Computed values

O9 Pb3 Sn1 Ti2 (space group P4/mmm, tetragonal) by vdW-DF2 (remark: doubtful: it includes the strain energy of another functional's geometry) -> formation enthalpy -2.1 eV atom⁻¹
Ca3 Fe1 O6 Ru1 (space group R-3c, rhombohedral) by PBE+U -> formation enthalpy -2.5 eV atom⁻¹
half-Heusler TiPtGe (space group F-43m) by GGA-PBE -> formation enthalpy -0.9 eV atom⁻¹
Na2CuP (space group Cmcm) by GGA-PBE (remark: doubtful: it includes the strain energy of another functional's geometry) -> formation enthalpy -0.4 eV atom⁻¹
Hf1 N3 Zr2 (space group Cmmm, orthorhombic) by GGA-PBEsol -> formation enthalpy -2.0 eV atom⁻¹
C3Si3N8 (space group P-6) by RPBE (remark: doubtful: it includes the strain energy of another functional's geometry) -> formation enthalpy 0.2 eV atom⁻¹
cassiterite (SnO2) by GGA-PBEsol (remark: doubtful) -> formation enthalpy -1.8 eV atom⁻¹; vs experiment: formation enthalpy -138.8 kcal/mol (rutile)
Se2 Zr1 (space group Fm-3m, cubic) by SevenNet-0 (machine-learned potential) (remark: doubtful: it includes the strain energy of another functional's geometry) -> formation enthalpy -1.2 eV atom⁻¹